DFT results

Task: estimate the HSE06 hybrid DFT result for Sc₂S₃ in Fddd (biaxially strained by -1.2% in the (001) plane).
Answer: longest Sc bond length in the first coordination shell 2.606 angstrom and out-of-plane strain normal to (001) 0.621 %

Task: estimate the r2SCAN+rVV10 result for Y₃O₂ in R-3m.
Answer: heat of formation -2.5 eV/atom